Calculated properties

CoTe6Br3 [R-3c, rhombohedral] / DFT-PBE / magnetic moment: 0.00 μB per atom
Nb2Be17 [R-3m, rhombohedral] / DFT-r2SCAN / ρ: 3.35 g cm⁻³ / energy relative to the most stable decomposition products: -35 meV per atom / energy of cohesion: 4.29 eV atom⁻¹ / density of states at the Fermi energy: 0.20 per eV per atom; vs experiment: density = 3.2 g/cm³
GeTe2 [I-42d] / DD-r²SCANH with spin-orbit coupling / calculated band-gap energy: 0.75 eV; vs experiment: GeTe2 (phase not stated): optical gap = 0.84 eV (film, annealed at 80 °C, partly crystallised, Tauc plot)
Na2MnRuO4 [P2/m, monoclinic] / r²SCAN+U / calculated smallest valence-to-conduction band separation at the same k-point: 0.42 eV
Lu2CoRhO6 [P21/c, monoclinic] / DFT-HSE06 / magnetic moment: 0.00 μB per atom
CeTh [P4/nmm, tetragonal], no spin / DFT-r2SCAN / ρ: 10.58 g cm⁻³ / energy of cohesion: 4.93 eV atom⁻¹ / density of states at the Fermi energy: 1.786 per eV per atom
CaBe2N2 [I4/mcm, tetragonal] / DFT-r2SCAN / ρ: 2.73 g cm⁻³ / energy relative to the most stable decomposition products: -92 meV per atom / energy of cohesion: 5.13 eV atom⁻¹
Li3La3Sb4 [I-43d, cubic] / DFT-HSE06 / calculated smallest valence-to-conduction band separation at the same k-point: 0.61 eV
AgScP2S6 [P-31c, trigonal] / r²SCAN+rVV10 / ρ: 3.18 g cm⁻³ / energy relative to the most stable decomposition products: -38 meV per atom / energy of cohesion: 4.08 eV atom⁻¹
ZnGaSbTe [Pmm2] / DFT-HSE06 / calculated smallest valence-to-conduction band separation at the same k-point: 1.31 eV
NaTaSe2 [P-6m2, hexagonal] / DFT-r2SCAN / magnetic moment: 0.00 μB per atom
Ba3TaVO8 [R3m, rhombohedral] / DFT-r2SCAN / magnetic moment: 0.00 μB per atom
MnZrCl6 [R-3, rhombohedral] / r²SCAN+U / ρ: 3.00 g cm⁻³ / energy relative to the most stable decomposition products: 26 meV per atom
Ni4Be2Al3 [I4/mmm, tetragonal] / DFT-r2SCAN / magnetic moment: 0.00 μB per atom
YAlO3 (yttrium orthoaluminate) [Pnma, orthorhombic] / G0W0@r²SCAN, before the exciton / calculated Eg (G0W0, no excitonic correction): 8.37 eV
Mg4SiTe6 [Cc, monoclinic] / r²SCANh / magnetic moment: 0.00 μB per atom
Cr(SO4)F [C2/c] / DFT-HSE06 / HSE06 band gap reduction on ferromagnetic spin alignment: 0.65 eV / Eg (HSE06, FM): 4.06 eV
YPdGe2 [Cmcm, orthorhombic] / DFT-r2SCAN / modulus of rigidity: 24.9 GPa / tensile modulus: 69 GPa
MnNi2Cu [P4/mmm, tetragonal] / DFT-PBE / maximum magnetic moment on an individual atom: 3.33 μB / magnetization: 1.08 T / spin polarization ratio at the Fermi energy (absolute value): 46 % / energy of the lowest non-ferromagnetic order relative to the ferromagnetic state: 102 meV per magnetic atom
EuZnH4 [I41/a] / DFT-r2SCAN / magnetic moment: 1.17 μB per atom
Zr2RhPd [P4/mmm, tetragonal] / DFT-r2SCAN / modulus of rigidity: 28 GPa / tensile modulus: 80 GPa
Co3Al3Si4 [Im-3m, cubic] / DFT-r2SCAN / magnetic moment: 0.00 μB per atom
NaSbO2 [C2/c], (010) surface, against: water / band alignment (HSE06, as a correction to r²SCAN) / HSE06 driving force for photocatalytic H₂ evolution at pH 7: 1.35 eV / depth of the valence band edge below the water oxidation level at pH 7 with the HSE06 hybrid functional: -0.22 eV / lesser of the available HER and OER overpotentials in neutral water at the HSE06 level: -0.22 eV
Rh2TeBr5 [P-1, triclinic] / r²SCAN+D4 / energy relative to the most stable decomposition products: 7 meV per atom
pyrite-type MnSe2 [Pa-3], double counting: following, kelvin: 600 / PBEsol+DMFT at 600 K / share of the density of states projected onto magnetic ions at the poorer edge of that gap: 12 %
MnFeSiO4 [Cmc21, orthorhombic] / DFT-HSE06 / maximum magnetic moment on an individual atom: 4.21 μB / magnetization: 0.00 T / energy of the lowest non-ferromagnetic order relative to the ferromagnetic state: -15 meV per magnetic atom
Mn3Rh4As [R-3m, rhombohedral], double counting: fixed, kelvin: 600 / PBEsol+DMFT at 600 K with a fixed double counting / minimum of the magnetic-ion character at the VBM and at the CBM (DMFT, 0 if gapless or if the gap is set by a wide band): 0.0 % / DMFT average long-lived local moment per Mn atom: 3.9 μB
VRhPd2 [P4/mmm, tetragonal] / DFT-r2SCAN / ρ: 10.75 g cm⁻³ / energy relative to the most stable decomposition products: 67 meV per atom / energy of cohesion: 4.84 eV atom⁻¹ / density of states at the Fermi energy: 1.01 per eV per atom
(C4H8O2)(Br2) [C2/m] / vdW-DF2 / ρ: 2.19 g cm⁻³
Li3VS4 [I-42m] / DFT-HSE06 / calculated smallest valence-to-conduction band separation at the same k-point: 2.81 eV
cubic GeTe [Fm-3m] / DFT-PBE / ρ: 6.12 g cm⁻³ / energy relative to the most stable decomposition products: 18 meV per atom / energy of cohesion: 3.15 eV atom⁻¹; vs experiment: density = 6.14 g/cm³ (halite); GeTe (R3m): cohesive energy = 589 kJ/mol, or 3.05 eV per atom (heats of formation)
KTiTaO5 [C2/m] / DFT-r2SCAN / magnetic moment: 0.00 μB per atom